Computed values

Compound  Symmetry  Method  Bulk modulus [GPa]
CsSrTeF  P4/nmm  vdW-DF3-opt2  28
Cd5HgSe6  P31m  DFT-r2SCAN  51
Hf2Nb2CN2  Imm2  PET-OMAD-S (machine-learned potential)  229
Ta3In  P4/mmm  DFT-r2SCAN  169
PtNi2Cu3  Cm  DFT-PBEsol  207
Ba5AgZn4  P4/mmm  DFT-PBEsol  25
MgMoF6  C2/m  CHGNet 0.3.0+D3(BJ) (machine-learned potential)  21
RuTlF6  R-3m  SevenNet-0 (machine-learned potential)  18
Sn2Se3  Pnma  SevenNet-l3i5 (machine-learned potential)  12
SrPb2Te3  Immm  DFT-r2SCAN  39
BaLaPSe  R3m  MACE-MPA-0 (machine-learned potential)  53
ZrSnS4  Imma  optB88-vdW  41